Computed values

According to PBEsol+D3(BJ), the (11-20) surface plane of ordered Cd0.5Zn0.5Se (space group P3m1) (12.4 Å slab) has an ionization potential of 5.7 eV.